First-principles data

crystal  case  method  remark  segregation energy relative to an interstitial site in bulk Mo (negative = favorable segregation) [eV]
N at the Σ11 (113)[11̄0] STGB in bcc Mo  most stable interstitial site, one solute atom per 0.99 nm²  r2SCAN  this method missed its lab check  -2.53